Relaxed structures from a DFT study of the aqueous cleavage of the Si-N bond of Si(NH2)2(OH)-N(SiH3)2 (a cluster model of silicon nitride) by F⁻ with NH4⁺; 3 further explicit waters, its parts already together

They can include metastable forms and fragments. Learned potentials proposed many of the starting structures.

The reactants' complex (1 F, 21 H, 4 N, 4 O and 3 Si atoms, singlet), relaxed in B3LYP-D4 in a continuum of water:
33
pbc="F F F"
N 1.017 1.042 -1.222
Si 0.015 -0.36 -1.07
N -1.573 0.277 -0.828
O 0.535 -1.264 0.191
N 0.086 -1.491 -2.384
Si 0.611 -3.133 -2.123
Si -0.365 -0.995 -3.991
F 0.527 -0.224 2.551
N 1.123 2.18 1.489
O 1.439 -1.386 4.713
O -1.965 0.605 1.997
O -1.493 3.292 1.958
H 2.007 0.866 -1.397
H 0.702 1.768 -1.869
H -2.36 -0.304 -1.121
H -1.743 1.237 -1.128
H 0.544 -0.884 1.115
H 2.012 -3.214 -1.645
H -0.262 -3.864 -1.174
H 0.53 -3.813 -3.444
H 0.741 -1.228 -4.955
H -0.682 0.453 -3.962
H -1.556 -1.737 -4.479
H 0.289 2.773 1.677
H 1.021 1.291 2.037
H 1.981 2.675 1.746
H 1.14 1.914 0.475
H 1.036 -2.266 4.746
H 1.08 -0.973 3.884
H -1.098 0.265 2.325
H -1.902 0.466 1.018
H -1.672 3.692 2.822
H -1.764 2.341 2.049

The products' complex (1 F, 21 H, 4 N, 4 O and 3 Si atoms, singlet), relaxed in B3LYP-D4 in a continuum of water:
33
pbc="F F F"
N 0.718 -0.6 1.855
Si 0.622 1.052 0.75
N -0.916 1.39 1.461
O 2.078 1.475 1.502
N -2.756 -0.496 -0.124
Si -2.656 -0.567 -1.842
Si -3.564 -1.534 0.987
F 0.586 2.495 -0.167
N 0.679 0.987 -3.114
O 2.901 -1.693 -0.636
O 0.742 0.054 -0.571
O 4.204 -0.291 1.458
H 1.565 -1.138 1.651
H -0.071 -1.227 1.673
H -1.31 2.321 1.35
H -1.203 0.983 2.348
H 2.402 2.35 1.243
H -3.938 -1.092 -2.378
H -1.574 -1.453 -2.355
H -2.412 0.794 -2.381
H -4.458 -2.436 0.219
H -4.375 -0.761 1.966
H -2.619 -2.371 1.779
H 5 0.187 1.182
H 0.481 0.219 -3.759
H -0.051 1.688 -3.261
H -2.123 0.189 0.325
H 3.451 -1.275 0.062
H 2.107 -1.112 -0.67
H 3.495 0.395 1.5
H 0.725 -0.412 2.862
H 0.712 0.47 -1.494
H 1.558 1.41 -3.421

An intermediate (1 F, 21 H, 4 N, 4 O and 3 Si atoms, singlet), relaxed in B3LYP-D4 in a continuum of water:
33
pbc="F F F"
N 1.36 -0.835 -2.417
Si 0.498 -0.26 -0.724
N -0.245 0.368 0.995
O 0.634 1.276 -1.295
N -0.987 -1.118 -1.129
Si -2.152 -0.348 -2.158
Si -1.187 -2.731 -0.519
F 0.202 3.389 0.064
N 1.998 -1.207 2.723
O -2.217 2.729 0.747
O 1.652 -1.14 0.047
O 1.585 2.497 2.071
H 1.412 -1.854 -2.5
H 2.322 -0.487 -2.48
H 0.426 0.937 1.534
H -0.528 -0.411 1.596
H 0.439 2.088 -0.738
H -1.545 0.043 -3.458
H -2.705 0.886 -1.544
H -3.268 -1.288 -2.42
H -1.005 -2.762 0.956
H -2.55 -3.213 -0.844
H -0.199 -3.674 -1.107
H 1.19 -1.549 3.249
H 2.779 -1.825 2.955
H 1.74 -1.146 1.058
H -1.078 0.962 0.875
H -2.692 2.545 -0.077
H -1.321 3.058 0.457
H 1.074 2.941 1.339
H 0.871 -0.492 -3.249
H 1.272 2.91 2.888
H 2.228 -0.287 3.107

An intermediate (1 F, 21 H, 4 N, 4 O and 3 Si atoms, singlet), relaxed in B3LYP-D4 in a continuum of water:
33
pbc="F F F"
N -0.098 2.673 -0.2
Si -0.076 0.956 -0.115
N -2.15 1.081 -0.3
O -0.281 -0.008 1.17
N -0.028 0.081 -1.661
Si 0.253 1 -3.095
Si -0.273 -1.627 -1.642
F 1.681 1.025 0.027
N 1.641 -1.557 1.961
O 3.464 -0.938 -0.271
O -2.309 -1.551 1.856
O -0.619 1.184 3.531
H 0.751 3.217 -0.092
H -0.932 3.25 -0.216
H -2.56 0.147 -0.355
H -2.462 1.59 -1.131
H -1.553 -0.963 1.553
H -0.856 1.951 -3.383
H 1.503 1.8 -3.019
H 0.367 0.078 -4.254
H -0.184 -2.155 -3.026
H -1.613 -1.99 -1.103
H 0.73 -2.344 -0.813
H 1.294 -2.516 2.051
H 2.015 -1.256 2.865
H 2.397 -1.531 1.254
H -2.58 1.536 0.51
H 3.264 -1.483 -1.047
H 2.823 -0.193 -0.312
H -2.545 -2.066 1.071
H 0.826 -0.88 1.63
H -1.388 0.742 3.92
H -0.503 0.748 2.638

An intermediate (1 F, 21 H, 4 N, 4 O and 3 Si atoms, singlet), relaxed in B3LYP-D4 in a continuum of water:
33
pbc="F F F"
N -0.196 2.218 0.06
Si 0.061 0.633 0.653
N -0.612 1.164 2.415
O -0.908 -0.632 0.505
N 1.007 0.128 -1.079
Si 2.688 0.684 -1.265
Si 0.753 -1.634 -1.291
F 1.513 0.335 1.407
N -0.631 1.164 -3.186
O -0.19 -1.126 4.266
O -3.044 -0.461 -1.029
O -0.991 -2.623 2.144
H -0.684 2.933 0.59
H -0.073 2.49 -0.909
H -0.475 0.401 3.101
H -0.152 1.994 2.803
H -2.216 -0.521 -0.463
H 3.003 0.762 -2.712
H 3.584 -0.302 -0.622
H 2.85 2.019 -0.655
H 1.755 -2.028 -2.328
H 1.104 -2.397 -0.08
H -0.571 -1.942 -1.859
H 0.427 0.567 -1.859
H -0.558 2.157 -3.417
H -0.49 0.649 -4.059
H -1.616 1.364 2.392
H 0.765 -1.234 4.388
H -0.429 -1.755 3.536
H -2.799 -0.889 -1.862
H -1.598 0.996 -2.898
H -0.947 -1.851 1.482
H -0.333 -3.262 1.832

An intermediate (1 F, 21 H, 4 N, 4 O and 3 Si atoms, singlet), relaxed in B3LYP-D4 in a continuum of water:
33
pbc="F F F"
N 0.604 2.026 -0.091
Si 0.532 0.311 -0.368
N -1.398 0.595 -0.896
O -0.068 -0.831 0.679
N 0.89 -0.32 -1.981
Si 1.454 0.785 -3.186
Si 0.741 -2.026 -2.235
F 2.13 0.145 0.232
N 1.548 -2.256 2.298
O -2.516 -1.306 1.712
O -2.985 1.45 1.63
O -0.486 2.364 2.512
H 1.528 2.445 -0.003
H -0.026 2.665 -0.571
H -1.831 -0.292 -1.164
H -1.505 1.221 -1.698
H -2.908 0.478 1.761
H 2.713 1.464 -2.78
H 1.701 0.054 -4.452
H 0.453 1.855 -3.448
H 1.159 -2.353 -3.621
H -0.661 -2.487 -2.049
H 1.585 -2.807 -1.294
H 2.309 -2.697 1.777
H 1.049 -3.007 2.781
H 1.985 -1.681 3.023
H -1.973 0.981 -0.132
H -2.37 -1.675 2.596
H -1.607 -1.174 1.334
H -2.151 1.813 2.006
H 0.59 -1.331 1.271
H -0.05 2.285 1.621
H -0.436 3.306 2.735

An intermediate (1 F, 21 H, 4 N, 4 O and 3 Si atoms, singlet), relaxed in B3LYP-D4 in a continuum of water:
33
pbc="F F F"
N 0.835 -0.55 1.757
Si 0.979 0.051 -0.101
N 1.4 0.56 -1.922
O 0.248 -1.278 -0.676
N 0.12 1.541 0.223
Si 0.997 2.952 0.74
Si -1.608 1.673 0.067
F 2.597 0.189 0.208
N -1.083 0.875 -3.424
O -0.801 -3.035 0.766
O -1.976 -1.399 2.412
O 1.481 -3.506 1.947
H -0.147 -0.655 2.059
H 1.276 -1.471 1.908
H 0.52 0.685 -2.484
H 1.928 1.435 -1.987
H 1.277 0.105 2.407
H 1.696 2.719 2.03
H 0.017 4.053 0.911
H 2.014 3.356 -0.265
H -1.981 2.721 -0.916
H -2.234 2.042 1.364
H -2.162 0.375 -0.377
H -0.955 0.678 -4.419
H -1.801 0.227 -3.09
H -1.488 1.812 -3.365
H 1.96 -0.152 -2.4
H 0.596 -3.44 1.46
H -1.274 -3.705 0.254
H -2.71 -0.955 1.963
H -1.634 -2.087 1.75
H 2.117 -3.798 1.278
H -0.206 -2.019 -0.075

An intermediate (1 F, 21 H, 4 N, 4 O and 3 Si atoms, singlet), relaxed in B3LYP-D4 in a continuum of water:
33
pbc="F F F"
N -1.532 1.429 -0.596
Si -0.542 0.229 0.627
N 0.549 -0.84 1.875
O -1.705 0.549 1.877
N -1.49 -1.233 0.088
Si -2.832 -1.801 1.005
Si -0.973 -1.993 -1.372
F 0.35 1.656 1.172
N 1.399 2.123 -2.145
O 3.149 -0.87 -0.146
O 0.657 -0.045 -0.594
O 3.11 1.623 1.214
H -1.207 2.398 -0.54
H -2.526 1.434 -0.356
H 1.314 -0.302 2.291
H -0.016 -1.202 2.647
H -1.454 1.278 2.458
H -2.496 -2.128 2.418
H -4.007 -0.887 1.022
H -3.323 -3.075 0.404
H -0.972 -1.102 -2.564
H 0.341 -2.687 -1.303
H -1.959 -3.067 -1.698
H 1.283 3.003 -1.637
H 2.387 2.065 -2.401
H 0.876 2.22 -3.019
H 0.974 -1.646 1.411
H 3.6 -0.874 -1.003
H -1.462 1.147 -1.578
H 2.2 -0.629 -0.352
H 0.904 0.747 -1.152
H 3.271 0.774 0.748
H 2.134 1.703 1.198

An intermediate (1 F, 21 H, 4 N, 4 O and 3 Si atoms, singlet), relaxed in B3LYP-D4 in a continuum of water:
33
pbc="F F F"
N 2.191 1.385 1.114
Si 1.02 0.186 0.056
N 1.192 -1.16 1.266
O -0.406 0.773 0.818
N -0.148 -1.042 -1.144
Si -1.77 -1.292 -0.415
Si -0.162 -0.531 -2.86
F 2.417 -0.449 -0.743
N -1.882 2.916 -0.148
O 0.711 -3.606 0.214
O 0.906 1.41 -1.191
O -1.349 0.374 3.275
H 3.184 1.16 1.002
H 2.075 2.364 0.839
H 2.164 -1.308 1.541
H 0.663 -1.014 2.125
H -0.872 1.559 0.417
H -2.382 -2.419 -1.17
H -1.685 -1.689 0.998
H -2.608 -0.101 -0.644
H -0.721 -1.678 -3.626
H 1.198 -0.276 -3.366
H -1.077 0.613 -3.037
H -2.128 2.771 -1.13
H -1.858 -0.448 3.226
H -1.419 3.826 -0.095
H -2.763 3.006 0.364
H 0.907 -2.715 0.668
H 1.58 -3.968 -0.012
H 1.716 1.481 -1.712
H 1.984 1.329 2.115
H 0.315 -1.963 -1.093
H -0.994 0.503 2.351
